Calculated properties

We ran r2SCAN on germanium (Ge) (remark: without LO-TO splitting) and found that its highest zone-center phonon is 296 cm-1. Experiment gives it a highest zone-centre phonon of 300.6 cm⁻¹ (diamond, Raman).